Calculated properties

## Ti2AlN [P63/mmc], (0001)-plane biaxial strain: -0.5%
CHGNet 0.3.0 (machine-learned potential) results
remark: without LO-TO splitting
highest-frequency Γ mode without LO–TO splitting: 554 cm⁻¹

## YAgO [P4/nmm], keeping the LaAgO lattice
GGA-PBEsol results
lowest zone-center optical phonon frequency (negative if imaginary): 17.43 cm⁻¹

## CoRh3Si8 [Pm-3m]
GGA-PBEsol results
heat of formation: -0.58 eV per atom

## ScInTeS5 [P1]
PET-MAD-S 1.6 (machine-learned potential) results
modulus of rigidity (Hill average): 9.81 GPa
Young's modulus (Voigt–Reuss–Hill average): 24.94 GPa
Poisson's ratio (Voigt–Reuss–Hill average): 0.271
polycrystalline P-wave velocity: 3.079 km s⁻¹
transverse sound velocity vt of the polycrystalline aggregate: 1.727 km s⁻¹
elastic Debye temperature θD: 187.9 K

## PbSi3 [P-6m2]
r²SCAN results
average DOS within approximately ±0.2 eV of the Fermi level: 0.161 states/eV per atom

## Fr2PdH6 [Fm-3m]
PET-MAD-S 1.6 (machine-learned potential) results
polycrystalline P-wave velocity: 1.805 km s⁻¹
transverse sound velocity vt of the polycrystalline aggregate: 0.963 km s⁻¹
elastic Debye temperature θD: 111.6 K

## CdMg3ZnS2Te3 [Cm], -2.4% biaxial strain in the (001) plane, other dimensions held
GGA-PBEsol results
E(ε) − E(0): 10.79 meV per atom
average in-plane normal stress (+ tensile, − compressive): -2.717 GPa

## NaSrCaInBr6 [R3]
GGA-PBEsol results
heat of formation: -1.79 eV per atom

## Ti2Rh [I4/mmm], +0.5% biaxial strain in the (100) plane
r²SCAN results
c lattice constant: 9.855 Å
crystal density: 7.186 g/cm³
mean nearest-neighbour distance: 2.681 Å
minimum first-shell distance around Rh: 2.681 Å
longest center-to-vertex distance in the Rh coordination polyhedron: 2.681 Å
lattice strain perpendicular to the (100) planes: -0.347 %
lab value: unstrained Ti2Rh (MoSi2 type, I4/mmm): a = 3.078, c = 9.882 Å; unstrained Ti2Rh (phase not stated): density 6.76 g/cm³

## ordered MgAs0.5P3.5 [P1], (001)-plane biaxial strain: +1%
DFT-LDA results
atomic volume: 19.8 A^3/atom

## MgGa2Ge [P4/mmm]
PET-OMat-S (machine-learned potential) results
remark: doubtful: it relaxed to a cell whose proportions differ from the given one's by over 8%
lowest zone-center optical phonon frequency (negative if imaginary): 72.09 cm⁻¹

## InAlBi2 [Pmmn], on the lattice of InAlSb2
HSE results
remark: doubtful: it relaxed to a cell whose proportions differ from the given one's by over 8%
calculated energy band gap: 0.00 eV

## β-Si3N4, (0001)-plane biaxial strain: +0.5%
r²SCAN results
lattice strain perpendicular to the (0001) planes: -0.193 %

## Ga2Al2As3P [Fmm2]
GGA-PBEsol results
atomic volume: 22.1 A^3/atom

## GeBi2SeTe3 [R3m], (11-20)-plane biaxial strain: +2.4%
r2SCAN+rVV10 results
E(ε) − E(0): 6.688 meV per atom
average in-plane normal stress (+ tensile, − compressive): 1.346 GPa

## H2GaCl5 [P1]
rVV10 results
electron band mass: 0.76 mₑ